DFT results

WAg2Ni2 (C2/m) by OFR2 => DOS near EF (about ±0.2 eV) 0.395 states/eV per atom
AgScCs₂F₆ (Fm3̄m, cubic) by DFT-r2SCAN (remark: doubtful) => hole effective mass (harmonic mean over directions) 2.759 mₑ